Q: What does r2SCAN with HSE06 band edges give for a Ti monovacancy in rutile TiO2?
A: The double donor level (+2/+1) above Ev is 0.20 eV, the double donor level (+2/+1) below Ec is 3.18 eV, the transition level (+1/-4) above Ev is 0.94 eV and the transition level (+1/-4) below Ec is 2.45 eV.

Q: What does r2SCAN meta-GGA give for the (100) surface plane of La3NiPd (C2/m, no. 12) (top layer La, then Pd)?
A: The work function is 2.70 eV.

Q: What does r2SCAN meta-GGA give for a configurationally random alloy of YxSc1−xNi4As2 (x = 0.5) (P42/mnm, no. 136)?
A: The mean Y–Ni NN distance is 3.15 Å, the mean Y–As NN distance is 2.90 Å, the mean Sc–Ni NN distance is 3.14 Å and the mean Sc–As NN distance is 2.84 Å.

Task: estimate the r2SCAN+rVV10 result for WTe2 (P21/m, no. 11).
Answer: E_exfol 21.1 meV/Å^2, per-atom exfoliation energy 77 meV/atom, monolayer DOS at EF 0.13 per eV per atom, energy overlap between the valence and conduction bands of a single layer 0.06 eV and Φ_monolayer 4.63 eV

Task: estimate the r2SCAN meta-GGA result for the (10-10) surface plane of V4ZnGeC2 (P-6m2, no. 187) (top layer Zn (out of V2Zn), then 2 V (out of V2Ge) and 2 C and, on the other side, top layer Ge (out of V2Ge), then 2 V (out of V2Zn) and 2 C).
Answer: γ_avg 2.01 J m-2 and average tensile surface stress (τ11 + τ22)/2 1.6 N/m

Q: What does r2SCAN meta-GGA give for a pair made of a substitutional Ba impurity at the Hf site and a substitutional Ti impurity at the Hf site in monoclinic HfO2 (P21/c, no. 14)?
A: The triple acceptor level (-2/-3) above Ev is 4.02 eV.

Q: What does r2SCAN meta-GGA give for the (110) surface of YbMn4Al8 (I4/mmm) (ending in half a plane of Mn over 2 Al)?
A: The direction-averaged surface stress (tensile positive) is 0.9 N/m.

Task: estimate the r2SCAN meta-GGA result for the (110) surface plane of L21 Rh2MnGe (top layer Rh2MnGe, then Rh2MnGe).
Answer: γ_surf 1.54 J m-2

Q: What does r2SCAN+rVV10 with HSE06 band edges give for a substitutional Br impurity at the S site in RhSF (P3m1, no. 156)?
A: The full width at half maximum of the emission band at 300 K for hole capture at charge 0 is 0.37 eV.

Q: What does r2SCAN meta-GGA give for the (103) surface plane of Ni4Ir3 (I4/mmm, no. 139) (top layer a half layer of Ir, then Ir and Ni)?
A: The magnetic moment within the atomic spheres of the uppermost Ir atoms is 0.81 Bohr magnetons and the magnetic moment within the atomic spheres of the uppermost Ni atoms is 0.96 Bohr magnetons.

Q: What does HSE06 hybrid DFT give for the (001) surface plane of Sc2Te5O13 (P-1, no. 2) (top layer Te (out of TeO), then O (out of TeO) and O, from the bulk band edges)?
A: The ionization potential (IP) is 5.91 eV.

Q: What does r2SCAN with HSE06 band edges give for an O monovacancy in akimotoite (MgSiO3) (at the chemical potential limit most favorable to the defect)?
A: The formation energy with the Fermi level at midgap is 2.34 eV.

Q: What does HSE06 hybrid DFT give for the (111) surface plane of Y2MgSe4 (Fd-3m, no. 227) (top layer a half layer of Y, then Mg, from the bulk band edges)?
A: The EA is 3.29 eV.

Task: estimate the r2SCAN meta-GGA result for the (001) surface of MgMnRh4Ga2 (P4/mmm) (ending in half a plane of MgGa over 2 Rh).
Answer: magnetic moment within the atomic spheres of the uppermost Mn atoms 3.73 Bohr magnetons

Task: estimate the r2SCAN meta-GGA result for the (10-10) surface plane of ScAuSi (P-6m2, no. 187) (top layer Au, then Sc).
Answer: work function 5.01 eV

Q: What does r2SCAN+rVV10 give for the (10-1) surface plane of Sr3Ge2As4 (P21/c, no. 14) (top layer Ge, then GeAs, from the bulk band edges)?
A: The ionization potential (IP) is 4.05 eV.